Calculated properties

Crystal & Case & Theory & Remark & Result \\
\hline
amorphous In-Ga-Zn oxide (In:Ga:Zn = 5:1:6) & In atom (bonded to 5 O; 3.42 Å from the defect) at interstitial H (charge +1; as a hydroxyl; nearest metals In at 2.5 Å, In at 2.6 Å, In at 2.7 Å, Ga at 2.7 Å and Zn at 3.0 Å) & r²SCAN & such values missed their lab check, which had only other elements; a learned potential made the glass & ¹¹⁵In C_Q -138 MHz; asymmetry parameter η of the electric field gradient tensor 0.49 \\
amorphous phase of In-Ga-Zn-O with 3:2:1 cation stoichiometry & In atom (bonded to 5 O; to 6 O without the defect; 2.86 Å from the defect) at interstitial H (charge -1; as a hydroxyl; nearest metals Zn at 2.4 Å, Ga at 2.4 Å, Ga at 2.5 Å, Ga at 2.7 Å and In at 2.9 Å) & LAK on r2SCAN geometries & such values missed their lab check, which had only other elements; a learned potential made the glass; metals trap two of the electrons, and in HSE06 such forms are almost never as stable as charge +1; includes a lasting rearrangement of the glass & ¹¹⁵In C_Q -300 MHz \\
amorphous phase of In-Ga-Zn-O with 10:1:1 cation stoichiometry & In atom (neighbours O at 2.06, 2.16, 2.19 and 2.25 Å; H at 1.76 Å; nearest metal Zn at 3.12 Å; 1.76 Å from the defect) at interstitial H (charge -1; as H on metal; nearest metals In at 1.8 Å, In at 2.8 Å, Zn at 2.9 Å, Ga at 3.2 Å and In at 3.2 Å) & HSE06 on r2SCAN geometries & such values missed their lab check, which had only other elements; a learned potential made the glass; usually not the lowest form at this charge; includes a lasting rearrangement of the glass & ¹¹⁵In C_Q -290 MHz; asymmetry parameter η of the electric field gradient tensor 0.47 \\
amorphous In-Ga oxide (In:Ga = 3:1) & In atom (bonded to 6 O; 2.66 Å from the defect) at an O vacancy (charge 0; the missing O was bonded to 2 In and 2 Ga; nearest metals Ga at 1.5 Å, Ga at 1.7 Å, In at 2.5 Å, In at 2.7 Å and In at 3.6 Å) & LAK on r2SCAN geometries & such values missed their lab check, which had only other elements; a learned potential made the glass & ¹¹⁵In C_Q 250 MHz \\
amorphous In-Zn oxide (In:Zn = 1:1) & In atom (bonded to 5 O and 1 H; to 6 O without the defect; 2.44 Å from the defect) at an O vacancy with one H 4.2 Å away (charge +1; as H on metal; the missing O was bonded to 3 In and 1 Zn; the metals nearest to the vacant site are In at 2.0 Å, In at 2.3 Å, In at 2.5 Å, Zn at 2.6 Å and Zn at 2.6 Å) & r²SCAN & such values missed their lab check, which had only other elements; a learned potential made the glass & ¹¹⁵In C_Q -356 MHz; asymmetry parameter η of the electric field gradient tensor 0.48 \\
amorphous In-Zn mixed oxide with a molar In-to-Zn ratio of 2:1 & In atom (bonded to 5 O; 3.36 Å from the defect) at an O vacancy (charge 0; the missing O was bonded to 3 In; nearest metals In at 1.3 Å, In at 1.7 Å, In at 3.4 Å, Zn at 3.5 Å and In at 3.5 Å) & HSE06 on r2SCAN geometries & such values missed their lab check, which had only other elements; a learned potential made the glass; the structure isn't a minimum in HSE06; it may ionize in a larger cell; includes a lasting rearrangement of the glass & ¹¹⁵In C_Q -214 MHz \\
am-In$_2$O$_3$ & In atom (bonded to 5 O; to 6 O without the defect; 2.62 Å from the defect) at an O vacancy holding two H (charge +2; as one H on metal and a hydroxyl; the missing O was bonded to 4 In; nearest metals In at 2.0 Å, In at 2.3 Å, In at 2.4 Å, In at 2.9 Å and In at 4.0 Å) & r²SCAN & such values missed their lab check, which had only other elements; a learned potential made the glass & ¹¹⁵In C_Q 307 MHz; asymmetry parameter η of the electric field gradient tensor 0.24 \\
amorphous In-Zn oxide (In:Zn = 1:5) & In atom (bonded to 5 O and 1 H; to 6 O without the defect; 2.08 Å from the defect) at an O vacancy holding one H (charge -1; as H on metal; the missing O was bonded to 2 In and 2 Zn; nearest metals Zn at 1.8 Å, In at 2.3 Å, In at 2.4 Å, Zn at 2.7 Å and Zn at 3.6 Å) & LAK on r2SCAN geometries & such values missed their lab check, which had only other elements; a learned potential made the glass; it may ionize in a larger cell; metals trap two of the electrons, and in HSE06 such forms are almost never as stable as charge +1 & ¹¹⁵In C_Q -333 MHz \\
amorphous phase of In-Ga-Zn-O with 1:4:1 cation stoichiometry & In atom (bonded to 6 O; 3.97 Å from the defect) at interstitial H (charge -1; as a hydroxyl; nearest metals Ga at 2.4 Å, In at 2.7 Å, Ga at 3.0 Å, Ga at 3.3 Å and Ga at 3.4 Å) & HSE06 on r2SCAN geometries & such values missed their lab check, which had only other elements; a learned potential made the glass; metals trap two of the electrons, and in HSE06 such forms are almost never as stable as charge +1; includes a lasting rearrangement of the glass & ¹¹⁵In C_Q -151 MHz \\
amorphous phase of In-Ga-Zn-O with 1:1:4 cation stoichiometry & In atom (bonded to 5 O and 1 H; to 5 O without the defect; 1.91 Å from the defect) at interstitial H (charge -1; as H on metal; nearest metals Zn at 1.9 Å, In at 1.9 Å, Zn at 2.2 Å, Zn at 2.5 Å and Zn at 3.2 Å) & r²SCAN & such values missed their lab check, which had only other elements; a learned potential made the glass; usually not the lowest form at this charge; includes a lasting rearrangement of the glass & ¹¹⁵In C_Q 286 MHz; asymmetry parameter η of the electric field gradient tensor 0.38 \\
amorphous phase of In-Ga-Zn-O with 3:1:1 cation stoichiometry & In atom (bonded to 6 O; 3.41 Å from the defect) at an O vacancy holding two H (charge 0; as two H on metals; the missing O was bonded to 3 In and 1 Zn; nearest metals In at 2.1 Å, In at 2.1 Å, Zn at 2.3 Å, In at 2.5 Å and Zn at 2.9 Å) & HSE06 on r2SCAN geometries & such values missed their lab check, which had only other elements; a learned potential made the glass & ¹¹⁵In C_Q -141 MHz \\
amorphous In-Ga oxide (In:Ga = 1:5) & In atom (bonded to 6 O; 3.61 Å from the defect) at interstitial H (charge -1; as H on metal; nearest metals In at 1.7 Å, Ga at 2.3 Å, Ga at 2.7 Å, Ga at 2.9 Å and Ga at 3.0 Å) & r²SCAN & such values missed their lab check, which had only other elements; a learned potential made the glass; usually not the lowest form at this charge; includes a lasting rearrangement of the glass & ¹¹⁵In C_Q -154 MHz; asymmetry parameter η of the electric field gradient tensor 0.09 \\
amorphous In-Ga oxide (In:Ga = 2:1) & In atom (bonded to 5 O and 1 H; to 6 O without the defect; 2.18 Å from the defect) at an O vacancy holding one H (charge +1; as H on metal; the missing O was bonded to 3 In and 1 Ga; nearest metals In at 2.2 Å, In at 2.2 Å, In at 2.2 Å, Ga at 2.3 Å and Ga at 4.0 Å) & HSE06 on r2SCAN geometries & such values missed their lab check, which had only other elements; a learned potential made the glass & ¹¹⁵In C_Q -360 MHz \\
amorphous phase of In-Ga-Zn-O with 1:1:2 cation stoichiometry & In atom (bonded to 5 O; 3.77 Å from the defect) at interstitial H (charge +1; as a hydroxyl; nearest metals In at 2.7 Å, In at 2.8 Å, Zn at 2.9 Å, Zn at 2.9 Å and Ga at 3.1 Å) & r²SCAN & such values missed their lab check, which had only other elements; a learned potential made the glass & ¹¹⁵In C_Q 141 MHz; asymmetry parameter η of the electric field gradient tensor 0.64 \\
amorphous phase of In-Ga-Zn-O with 4:1:1 cation stoichiometry & In atom (bonded to 5 O; 3.91 Å from the defect) at an O vacancy holding two H (charge 0; as two H on metals; the missing O was bonded to 3 In and 1 Zn; nearest metals In at 2.2 Å, Zn at 2.2 Å, In at 2.3 Å, In at 2.5 Å and Ga at 3.2 Å) & r²SCAN & such values missed their lab check, which had only other elements; a learned potential made the glass & ¹¹⁵In C_Q 167 MHz; asymmetry parameter η of the electric field gradient tensor 0.87 \\
amorphous phase of In-Ga-Zn-O with 4:2:3 cation stoichiometry & In atom (bonded to 5 O; 2.58 Å from the defect) at an O vacancy holding one H (charge -1; as H on metal; the missing O was bonded to 2 In and 1 Ga; nearest metals In at 1.8 Å, In at 1.8 Å, Ga at 2.1 Å, In at 3.1 Å and Ga at 3.2 Å) & HSE06 on r2SCAN geometries & such values missed their lab check, which had only other elements; a learned potential made the glass; it may ionize in a larger cell; metals trap two of the electrons, and in HSE06 such forms are almost never as stable as charge +1 & ¹¹⁵In C_Q 196 MHz \\